First-principles data

1. Cd2InGaGe2N6 (space group P1): r2SCAN clamped-ion permittivity ε<sub>∞</sub> computed with the r2SCAN functional 6.31
2. AgZn2AlTe4 (space group P-42m), (001) surface: r²SCAN+rVV10 E<sub>vac</sub> − E<sub>VBM</sub> 5.29 eV
3. La<sub>2</sub>SnO<sub>2</sub>Cl (space group P4/nmm): r²SCAN+rVV10 ΔH<sub>f</sub> -2.99 eV/atom
4. Au6AlSe2 (space group P21/m): r2SCAN ΔH<sub>f</sub> -0.17 eV/atom